Within HISS, interstitial H near the a-HfO2/a-SiO2 interface (0.8 Å deep in the amorphous HfO2 measured from interface #1, number of bonds: 1 to O for charge +1 e, 2 to Hf for charge -1 e) (remark: one site in one model; a metastable level in HSE06; the H stays a proton, with its electrons on the stack's own atoms; the same calculation in HSE06 missed its lab check) is found to have an Et − Ev (+1/0), a-HfO2 of 5.50 eV and an Et − Ev (0/-1), a-HfO2 of 3.01 eV.